First-principles data

When a Co₄PdNi(110) slab (space group Amm2, #38) (5.4 Å film) is calculated with r2SCAN meta-GGA, the density of electronic states g(E) within roughly 0.2 eV on either side of the Fermi level is 0.917 states/eV per atom, the spin polarization around the Fermi energy is -71.78 % and the max. atomic spin moment ms is 2.098 Bohr magnetons.